Task: estimate the r2SCAN result for As on Al's site in YAl3N4 in Cm (an ordered alloy, on the 2a site with 4 N neighbours at a mean 1.96 Å).
Answer: Bader charge on As for defect charge state q = +2 2.17 e, Bader charge on As for defect charge state q = 0 1.22 e, Bader charge on As for defect charge state q = -2 0.16 e and Bader charge on As for defect charge state q = -3 -0.36 e